First-principles data

- Sr4ON2 (space group P21/c): r²SCAN cell volume per atom 21.4 Å³ per atom
- Eu(SH)Br (space group P63mc): r2SCAN+rVV10 (remark: the magnetic order is undecided) net magnetization 1.75 Bohr magnetons per atom
- Bi2Mn2O7 (space group Fd-3m): r2SCAN+U mass per unit volume 8.13 g/cm3, signed distance to the hull of all other phases (positive above) 60 meV/atom
- ZnGa2O2 (space group P21/m): r2SCAN+rVV10 mass per unit volume 6.19 g/cm3, signed distance to the hull of all other phases (positive above) 86 meV/atom, E_coh 4.05 eV/atom, DOS at EF 0.11 per eV per atom
- LiAgF4 (space group Pbcm): r²SCAN cell volume per atom 11.9 Å³ per atom
- (110) K2Na3SiP3 surface (space group P21/c): r²SCAN (remark: perhaps lowered by a distortion) E_surf 0.35 J/m2
- BiNbSb2Te6 (space group P31m): r2SCAN+rVV10 (remark: the magnetic order is undecided) maximum local magnetic moment 0.49 μ_B, μ0M 0.02 T, unsigned degree of spin polarisation at EF 6 %, ferromagnetic stabilization energy relative to the lowest competing magnetic order 0.0 meV per magnetic atom
- Ti3Si (space group P42/n): r²SCAN mass per unit volume 4.35 g/cm3, E_coh 5.21 eV/atom, DOS at EF 0.693 per eV per atom
- L10 MnIr (space group P4/mmm): r²SCAN E_f -0.47 eV/atom
- Be2AlPN4 (space group I-42m): the RPA on the bulk modulus (on r2SCAN's orbitals) RPA bulk modulus 232 GPa
- Mn5Fe2S8 (space group P2): r²SCAN E_f -0.90 eV/atom
- CaPtGa2O5 (space group P2/m): r²SCAN net magnetization 0.00 Bohr magnetons per atom